First-principles data

PBE+D3(BJ) gives CdSn3Cu2O6 [P4mm] (biaxially strained by -1.5% in the (001) plane) a lattice constant a of 3.827 angstrom, a cell length c of 11.97 angstrom, a crystal density of 6.554 g/cm^3, an average nearest-neighbor distance of 2.090 angstrom, a shortest Sn nearest-neighbour distance of 2.209 angstrom and a longest Sn bond length in the first coordination shell of 2.287 angstrom.
DFT (LDA) gives ordered AlSe0.5S0.5 [P-6m2] (remark: doubtful: it includes the strain energy of another functional's geometry) a formation energy from the elements of -0.81 eV atom⁻¹.
DFT-r2SCAN predicts that orthorhombic nickel monosilicide [Pnma] (biaxially strained by +2% in the (001) plane) has a DOS within ~0.2 eV of EF of 0.240 states/eV per atom, a strain energy of 9.947 meV atom⁻¹ and an average in-plane stress (σxx + σyy)/2 (tensile > 0) of 6.356 GPa.
PBE+D3(BJ) predicts that Zr2S2SeTe [Pm] has a volume of 24.3 Å3/atom.
DFT-PBE gives ordered FeSe0.5Te0.5 [P-6m2] (remark: doubtful) a cell length c of 5.100 angstrom.
DFT-PBEsol gives Lu2Si2O7 [Fd-3m] (+1% uniaxial strain along [110], other dimensions held) (remark: doubtful) a hole effective mass (harmonic mean over directions) of 1.318 m0.
DFT-PBEsol gives Rh2NiAgAl12 [I4/mmm] (at 6 GPa) a relative volume change of -4.656 %.
DFT-PBEsol gives lithium [Im-3m] a single-crystal elastic constant C44 of 11.07 GPa and a Poisson's ratio from the Hill-averaged bulk and shear moduli of 0.356. As measured, it has a C44 of 8.89 GPa (bcc, single crystal, 298 K, adiabatic) and a Poisson's ratio of 0.3734 (cubic, 298 K).
DFT-r2SCAN predicts that Sr2ScMnO5F [Pmmm] (remark: not the ground state) has a max. atomic spin moment ms of 2.824 Bohr magnetons.
DFT-r2SCAN predicts that AgAl2NbCo8 [P3m1] has a DOS within ~0.4 eV of EF of 0.860 states/eV per atom, a degree of spin polarisation around EF of -49.62 % and a max. atomic spin moment ms of 1.832 Bohr magnetons.
DFT-r2SCAN gives W2MoO9 [Cmmm] (-0.75% biaxial strain in the (001) plane) a longest O bond length in the first coordination shell of 1.904 angstrom and a strain along the (001) plane normal of 0.094 %.
DFT-PBE predicts that ordered Sn0.2Si0.8C [I-4m2] (remark: without LO-TO splitting) has a highest optical phonon frequency at Γ of 861 1/cm.
AM05 gives AuIn2Sn2 [I4/mmm] a calculated VBM–CBM gap of 0.00 eV.
PW91 predicts that PbGe4 [I-4m2] has a volume of 27.8 Å3/atom.
DFT-r2SCAN predicts that ZrGeSi4N8 [Pm] has a volume of 11.8 Å3/atom.
DFT-PBE predicts that WIn2B2 [Imm2] has a DOS within ~0.2 eV of EF of 0.327 states/eV per atom.